[r2SCAN+rVV10] isolated slab of 3 cation layers cleaved from bulk brookite TiO2 parallel to (010), 9.2 x 5.4 x 5.1 Å reference cell for hkl, uncovered surfaces (remark: not checked against measurements; these methods wrongly put other TiO2 phases below rutile): relative energy with respect to the bulk rutile phase (P42/mnm) = 591.7 meV per cation, bulk energy of the corresponding polymorph with respect to rutile (P42/mnm) = -15.8 meV per cation